Calculated properties

PET-OMat-S+D3(BJ) (machine-learned potential) gives the neutral S vacancy (V_S) (site 5 of 8) in Zn3Cd4MgS8 [Cm] (32-atom supercell, referenced to the pure elements) a defect formation energy of 3.24 eV.

HSE06 gives the neutral Li vacancy (V_Li) in Ti3LiO6 [R3] (40-atom supercell, referenced to the pure elements) (remark: doubtful: it includes the strain energy of another functional's geometry) a defect formation energy of 2.06 eV.

HSE06 predicts that the neutral Ga vacancy (V_Ga) (site 3 of 5) in Ga5InAs3Sb3 [Pmm2] (24-atom supercell, referenced to the pure elements) (remark: doubtful: it includes the strain energy of another functional's geometry) has a defect formation energy of 2.48 eV.

HSE06 gives a neutral Zr vacancy (site 1 of 4) in Zr4NbCN4 [Cm] (30-atom cell, from the pure elements) (remark: doubtful: it includes the strain energy of another functional's geometry) a defect formation energy of 3.19 eV.

r²SCAN+rVV10 predicts that the neutral Pt vacancy (V_Pt) in Pt3RhSb8 [R-3] (24-atom supercell, referenced to the pure elements) (remark: doubtful: it includes the strain energy of another functional's geometry) has a defect formation energy of 3.62 eV.

r2SCAN predicts that neutral interstitial Se (Se_i) in ZrAg2Rb2Se2Te2 [C2] (36-atom supercell, referenced to the pure elements) has a defect formation energy of 0.45 eV.

HSE06 gives a neutral Y-on-Mg antisite (Y_Mg) in Cu4Sc2YMg [R-3m] (32-atom supercell, referenced to the pure elements) (remark: doubtful: it includes the strain energy of another functional's geometry) a defect formation energy of 0.47 eV.

r2SCAN predicts that the neutral Sc vacancy (V_Sc) (site 2 of 2) in AuScOSe [P21] (32-atom supercell, referenced to the pure elements) has a defect formation energy of 7.03 eV.

PBEsol predicts that a neutral Co-on-S antisite (Co_S) in CoPS [Pmn21] (24-atom supercell, referenced to the pure elements) (remark: doubtful) has a defect formation energy of 3.51 eV.

PET-OMat-S (machine-learned potential) predicts that a neutral C-on-Si antisite (C_Si) (site 11 of 11) in Ge4Si11C [Cm] (32-atom supercell, referenced to the pure elements) has a defect formation energy of 1.25 eV.

PET-OMat-S (machine-learned potential) gives a neutral Mn vacancy in MnFeGe [P-62m] (27-atom cell, from the pure elements) a defect formation energy of 1.28 eV.

HSE06 predicts that a neutral Sc-on-In antisite (site 3 of 4) in ScIn4GaN6 [Cm] (36-atom cell, from the pure elements) has a defect formation energy of -3.79 eV.

PBEsol gives the neutral Co vacancy (V_Co) in Al2CoTi [P4/mmm] (32-atom supercell, referenced to the pure elements) a defect formation energy of 1.05 eV.

PBEsol gives the neutral S vacancy (V_S) (site 1 of 3) in Zn3HgS3Te [R3m] (32-atom supercell, referenced to the pure elements) (remark: doubtful) a defect formation energy of 1.78 eV.

PBEsol predicts that the neutral Ti vacancy (Vac_Ti) (site 2 of 2) in CrVTi4N6 [C2/m] (24-atom supercell, referenced to the pure elements) (remark: doubtful) has a defect formation energy of 3.48 eV.

r²SCAN+SOC predicts that the neutral Sb vacancy (V_Sb) (site 2 of 2) in Ba8Sb5Te [I-4] (28-atom supercell, referenced to the pure elements) (remark: doubtful: it includes the strain energy of another functional's geometry) has a defect formation energy of 1.76 eV.

HSE06 gives neutral interstitial Cd (Cd_i) in Sr2PbO4-type SnCd2O4 (28-atom supercell, referenced to the pure elements) (remark: doubtful: it includes the strain energy of another functional's geometry) a defect formation energy of 5.14 eV.

r2SCAN predicts that a neutral Al-on-P antisite (Al_P) (site 5 of 6) in AlIn6P6Sb [R3m] (42-atom supercell, referenced to the pure elements) (remark: doubtful) has a defect formation energy of 2.68 eV.

PET-MAD-S 1.6 (machine-learned potential) predicts that a neutral Pt-on-Zn antisite (Pt_Zn) in ZnPtRhHf [I-4m2] (32-atom supercell, referenced to the pure elements) has a defect formation energy of -0.29 eV.

SevenNet-l3i5 (machine-learned potential) predicts that a neutral Li vacancy (4-fold site) in Li2S [Pnma] (48-atom cell, Li-rich) has a defect formation energy of 2.00 eV.

LDA predicts that a neutral Ga-on-vanadium antisite (Ga_V) in Ga2CuV [P4/mmm] (32-atom supercell, referenced to the pure elements) (remark: doubtful: it includes the strain energy of another functional's geometry) has a defect formation energy of 2.14 eV.

PET-OMAD-S (machine-learned potential) predicts that neutral interstitial W (W_i) in W3NbSe5Te3 [P3m1] (36-atom supercell, referenced to the pure elements) (remark: doubtful: it includes the strain energy of another functional's geometry) has a defect formation energy of 3.46 eV.

PBEsol predicts that a neutral N-on-As antisite (N_As) in GaIn3N2As2 [Amm2] (32-atom supercell, referenced to the pure elements) has a defect formation energy of 0.22 eV.

PBEsol gives the neutral Au vacancy (V_Au) in Bi2AuK2Rb3 [R-3m] (32-atom supercell, referenced to the pure elements) a defect formation energy of 1.31 eV.